Calculated properties

glassy InGaZnO₄, reaction Ga-O + CH3OH → Ga-OCH3 + H-O of one molecule with one Ga-O bond, Ga–O scission at a site chosen as representative, 2.01 Å bond, target Ga bound to 5 O, leaving-group O shared by 2 Ga and 2 Zn at 89°, 106° and 126° to the cleaved bond
functional: PBE0-D3(BJ) on r2SCAN+rVV10 geometries
remark: a learned potential made the glass; the molecule falls apart with no barrier
theoretical Γ-point electronic gap of the cell in the reaction's final state: 3.40 eV

glassy GeO₂, reaction Ge-O + HCl → Ge-Cl + H-O of one molecule with one Ge-O bond, attack at the Ge of one GeO4 unit, 1.75 Å bond taken as typical, leaving O shared by 2 Ge with a bridging angle of 126°
functional: PBE0-D3(BJ) on r2SCAN+rVV10 geometries
remark: a learned potential made the glass; the highest of 2 saddles
theoretical electronic gap of the cell at k = 0 in the transition state (TS): 4.67 eV